When Si_{Ga} in Ga₆Nb₁₀C (space group P3̄1m, trigonal) (substitution level 1/12) is calculated with PBEsol, the substitution energy E_sub is -1.02 eV. When a neutral Pt vacancy (next to 2 S and 4 Se) in a sheet of Pt2SSe3 (24-atom cell) is calculated with MS2, the ionization energy is 5.44 eV. We ran r²SCAN on a sheet of SnPt3S8 (space group P2/m) (1 layer) and found that its electron affinity χ is 4.72 eV. We ran HSE06 on the AgRaSF(100) surface (space group P4/nmm, tetragonal) (d_slab = 4.3 Å) and found that its theoretical lowest direct band-gap energy E_dir is 2.007 eV.